Simulation summary

Formula & System & Method & Remark & Result \\
\hline
bare Mo(110) & reaction [C6H5N]H* + MoO2Br2 → [C6H5N]MoO2Br* + HBr at a full inhibitor layer of aniline (bound by aniline → C6H6N* + ½ H2; 2.6 per nm²), 1.54 nm² cell & r2SCAN+rVV10 & - & Bader charge of the reacting N atom at the transition state -1.32 e; Bader charge of the reacting H atom at the transition state 0.28 e; Bader charge of the reacting Mo atom at the transition state 2.41 e; Bader charge of the reacting Br atom at the transition state -0.39 e \\
otherwise H-terminated AlN(0001) & reaction GaH(g) + NH2* → NH(GaH2)* (insertion in a surface bond) at a surface Al atom, three-quarters of the surface atoms H-terminated, an adjacent Al among them, A = 1.00 nm² per cell & r2SCAN+rVV10 & the surface rearranged as it relaxed & Bader charge of the reacting N atom at the transition state -1.59 e; Bader charge of the reacting H atom at the transition state 0.03 e; Bader charge of the reacting Ga atom at the transition state 0.92 e \\
non-crystalline Si3N4 with 4.3 surface NH2 and 4.3 surface NH per square nanometer & reaction N-H* + Ru(tmm)(CO)3 → N-Ru(CO)3(tmm·H)* (Ru(tmm)(CO)3 = tricarbonyl(trimethylenemethane)ruthenium) at a full inhibitor layer of methanesulfonic acid (bound by MeSO3H + NH2* → CH3SO3* + NH3; 3.4 per nm²), less one molecule per cell,, 1.16 nm² surface unit cell & r2SCAN+rVV10 & one patch of a glass that a learned potential made; the slab has a lower form & Bader charge of the reacting N atom at the transition state -1.62 e; Bader charge of the reacting H atom at the transition state 0.36 e; Bader charge of the reacting Ru atom at the transition state 1.00 e; Bader charge of the reacting C atom at the transition state -0.20 e \\
amorphous Ta2O5 with 4.7 OH per nm² & reaction [C6H5N]H* + Ru(EtCp)2 → [C6H5N]Ru(EtCp)* + EtCpH (Ru(EtCp)2 = bis(ethylcyclopentadienyl)ruthenium) at a full inhibitor layer of aniline (bound by aniline + OH* → C6H6N* + H2O; 3.9 per nm²), 1.27 nm² cell & r2SCAN+rVV10 & a spectator ligand has slipped on or left its metal; an unconfirmed saddle; one patch of a glass that a learned potential made; the slab has a lower form & Bader charge of the reacting N atom at the transition state -1.28 e; Bader charge of the reacting H atom at the transition state 0.12 e; Bader charge of the reacting Ru atom at the transition state 0.76 e; Bader charge of the reacting C atom at the transition state -0.10 e \\
H-covered GaN(0001)-2×2 with N adatoms & reaction GaCl3(g) + H* → GaCl2* + HCl(g) (exchange with a surface group; the molecule's Cl atom bonds to the surface group's H atom, and the rest of the molecule stays on the surface) at a surface N adatom, 1.05 nm² cell & r2SCAN+rVV10 & the saddle may be that of another motion & Bader charge of the reacting N atom at the transition state -1.54 e; Bader charge of the reacting H atom at the transition state 0.35 e; Bader charge of the reacting Ga atom at the transition state 1.54 e; Bader charge of the reacting Cl atom at the transition state -0.39 e \\
clean (110) facet of W & reaction [C6H5N]H* + Hf(OiPr)4 → [C6H5N]Hf(OiPr)3* + iPrOH (Hf(OiPr)4 = tetraisopropoxohafnium) at a full inhibitor layer of aniline (bound by aniline → C6H6N* + ½ H2; 2.0 per nm²), 1.48 nm² surface unit cell & r2SCAN+rVV10 & - & Bader charge of the reacting N atom at the transition state -1.46 e; Bader charge of the reacting H atom at the transition state 0.55 e; Bader charge of the reacting Hf atom at the transition state 2.57 e; Bader charge of the reacting O atom at the transition state -1.22 e \\
amorphous Al2O3 surface with an OH density of 7.2 nm⁻² & reaction [C6H6N]* + AlMe2(OiPr) → Me* + [C6H6N]AlMe(OiPr) (AlMe2(OiPr) = isopropoxodimethylaluminium) at a full inhibitor layer of aniline (bound by aniline + OH* → C6H6N* + H2O; 4.5 per nm²), 1.11 nm² surface unit cell & r2SCAN+rVV10 & an unconfirmed saddle; one patch of a glass that a learned potential made; the slab has a lower form & Bader charge of the reacting N atom at the transition state -1.54 e; Bader charge of the reacting C atom at the transition state -0.78 e \\
clean (0001) facet of Ru & reaction Ru(EtCp)(NC4H4) → Ru(EtCp)* + NC4H4* (Ru(EtCp)(NC4H4) = (ethylcyclopentadienyl)(pyrrolyl)ruthenium) at a full inhibitor layer of acetylacetone (enol) (bound by Hacac → C5H7O2* + ½ H2; 2.5 per nm²), less one molecule per cell,, 1.57 nm² surface unit cell & r2SCAN+rVV10 & the inhibitors move aside, over an unknown barrier & Bader charge of the reacting N atom at the transition state -1.25 e \\
bare Cu(111) & reaction FC6H4NH2 → C6H5FN* + H* (by N-H scission), 0.88 nm² cell & r2SCAN+rVV10 & - & Bader charge of the reacting N atom at the transition state -1.12 e; Bader charge of the reacting H atom at the transition state -0.03 e \\